Task: estimate the PET-OMAD-S (machine-learned potential) result for Hf₂ZnCu (P4/mmm, No. 123).
Answer: shear modulus (Hill average) 35.88 GPa, Young's modulus (Hill average) 98.02 GPa, elastic constant C11 143.5 GPa, elastic constant C12 110.4 GPa, elastic constant C13 113.3 GPa and elastic constant C33 137.1 GPa

Q: What does PET-OMat-S (machine-learned potential) give for TaVAu10 (Imm2) (remark: not the ground state)?
A: The shear modulus (Hill average) is 38.69 GPa, the Young's modulus (Hill average) is 106.7 GPa, the highest zone-centre vibration of the computed cell is 177.2 cm⁻¹, the energy of mixing from TaAu5 and VAu5 in the P-62m structure is 7.344 meV/atom, the Poisson's ratio (Hill average) is 0.378 and the longitudinal speed of sound in a polycrystal is 3.368 km/s.

Q: What does PET-OMat-S (machine-learned potential) give for NbMo5 (Cmmm)?
A: The shear modulus (Hill average) is 99.23 GPa, the Young's modulus (Hill average) is 261.0 GPa, the Poisson's ratio (Hill average) is 0.315, the longitudinal speed of sound in a polycrystal is 6.125 km/s, the transverse speed of sound in a polycrystal is 3.181 km/s and the elastic Debye temperature is 419.2 K.

Q: What does SevenNet-0 (machine-learned potential) give for Nb₂MoRu₉ (P-3m1, No. 164)?
A: The shear modulus (Hill average) is 35.30 GPa, the Young's modulus (Hill average) is 101.4 GPa, the highest zone-centre vibration of the computed cell is 209.2 cm⁻¹, the energy of mixing from NbRu3 and MoRu3 in the Pm-3m structure is 3.238 meV/atom, the Poisson's ratio (Hill average) is 0.437 and the longitudinal speed of sound in a polycrystal is 5.320 km/s.